Calculations on Ti$_4$NiAg (Cmmm) with SevenNet-0 (machine-learned potential) yield a bulk elastic modulus of 122 GPa.
With HSE06, we obtain for HgGa$_2$Se$_2$Te$_2$ (C2) (remark: without LO-TO splitting) a highest optical phonon frequency at Γ of 241 cm^-1.
With HSE06, we obtain for ScAgCd$_2$ (Fm$\bar{3}$m) (-0.8% (111) biaxial strain) (remark: without LO-TO splitting) a highest optical phonon frequency at Γ of 214 cm^-1.
Calculations on Sr$_2$Ni$_2$Ru$_2$Si$_3$Ge (C2) (-1.5% (001) biaxial strain) with PET-OMat-S (machine-learned potential) yield a lowest optical-branch frequency at the BZ center (negative for an imaginary mode) of 108.7 cm^-1.
Calculations on BaSn2Te3 (P-3m1) with PBEsol yield a lowest optical-branch frequency at the BZ center (negative for an imaginary mode) of 43.08 cm^-1.
With AM05, we obtain for ScRhCd$_4$ (F$\bar{4}$3m) an atomic volume of 19 Å^3/atom.
With PBEsol, we obtain for Mg$_2$HgZn$_2$Se$_5$ (R3m) (+1% [11$\bar{2}$0] uniaxial strain) (remark: without LO-TO splitting) a highest optical phonon frequency at Γ of 317 cm^-1.
Calculations on In$_2$Ga$_2$SbAs$_3$ (Cm) with PBEsol yield an isotropic aggregate V$_S$ of 2.338 km s⁻¹ and a θ$_D$ from elastic constants of 259.1 K.
With PBEsol, we obtain for beta-CoAl (shear strain of +4.5% between the [001] and [110] directions) (remark: without LO-TO splitting) a highest optical phonon frequency at Γ of 376 cm^-1.
Calculations on Li$_5$CuO$_4$ (C2/m) (-1% (100) biaxial strain) with PBEsol+U yield an atomic volume of 9 Å^3/atom.
With PET-OMat-S (machine-learned potential), we obtain for Ir5Au (P4/mmm) a lowest optical-branch frequency at the BZ center (negative for an imaginary mode) of 63.23 cm^-1.
Calculations on Tl$_2$CdZnF$_6$ (Fm$\bar{3}$m) with MS2 yield an atomic volume of 15 Å^3/atom.